Simulation summary

transition-state theory on rev-vdW-DF2//r²SCAN+rVV10 predicts that the reaction MoCl5 → MoCl4* + Cl* at a full inhibitor layer of butanethiol (bound by BuSH → C4H9S* + ½ H2; 6.1 per nm²) on bare W(110) surface (surface cell area 1.48 nm², p = 10 Pa) (remark: not checked against measurements; each molecule is taken to wait as the bound ion; from a constrained structure, not a true saddle; the adsorbed precursor is ionized, so this holds only at about one per cell; the final products' energy is unknown; the inhibitors move aside, over an unknown barrier; the top may be a constrained point on the way into the layer; with estimated vibrations) has a log10 of the net rate per site in s⁻¹, ignoring competing reactions (250 °C) of -26.9, a log10 of the net rate per site in s⁻¹, ignoring competing reactions (400 °C) of -21.1 and a log10 of the net rate per site in s⁻¹, ignoring competing reactions (550 °C) of -17.4.
transition-state theory on r²SCAN+rVV10 predicts that the reaction Ru(tmm)(CO)3 → RuC7H6O3* (in which the surface's O-H bond parts; Ru(tmm)(CO)3 = tricarbonyl(trimethylenemethane)ruthenium) at a full inhibitor layer of (dimethylamino)trimethylsilane (bound by SiMe3(NMe2) + H* → SiC3H9* + C2H7N; 3.1 per nm²) on surface-hydroxylated (-111)-oriented monoclinic HfO2 carrying 2.3 terminally bound and 2.3 bridged OH per nm² (surface cell area 1.31 nm², p = 10 Pa) (remark: not checked against measurements; a higher saddle may lie on the way; other bonds change too; the product can fall back, so it assumes a further step that takes 1 s; with estimated vibrations) has a log10 of the net rate per site in s⁻¹, ignoring competing reactions (150 °C) of -48.0, a log10 of the net rate per site in s⁻¹, ignoring competing reactions (250 °C) of -41.7 and a log10 of the net rate per site in s⁻¹, ignoring competing reactions (350 °C) of -37.5.
transition-state theory on rev-vdW-DF2//r²SCAN+rVV10 gives the reaction HfCl4 → HfCl3* + Cl* at a full inhibitor layer of CF3C2H4SH (bound by CF3C2H4SH → C3H4SF3* + ½ H2; 6.1 per nm²) on bare Cu(111) surface (surface cell area 1.48 nm², p = 10 Pa) (remark: not checked against measurements; a higher saddle may lie on the way; a surface atom is drawn up, over an unknown barrier; an unconfirmed saddle; the product can fall back, so it assumes a further step that takes 1 s; with estimated vibrations) a log10 of the net rate per site in s⁻¹, ignoring competing reactions (150 °C) of -45.8, a log10 of the net rate per site in s⁻¹, ignoring competing reactions (250 °C) of -39.4 and a log10 of the net rate per site in s⁻¹, ignoring competing reactions (350 °C) of -35.0.
transition-state theory on r²SCAN+rVV10 predicts that the reaction Cl* + MoOCl4 → MoOCl5* (bound by one of its O in the place of that Cl) on α-cristobalite SiO2(101) slab terminated with chlorine at 4.9 atoms/nm² (surface cell area 1.63 nm², p = 10 Pa) (remark: this method missed its lab check on sticking probabilities; the product can fall back, so it assumes a further step that takes 1 s; with estimated vibrations) has a log10 of the net rate per site in s⁻¹, ignoring competing reactions (150 °C) of -13.4, a log10 of the net rate per site in s⁻¹, ignoring competing reactions (250 °C) of -12.7, a log10 of the net rate per site in s⁻¹, ignoring competing reactions (350 °C) of -12.8 and a log10 of the net rate per site in s⁻¹, ignoring competing reactions (450 °C) of -12.9.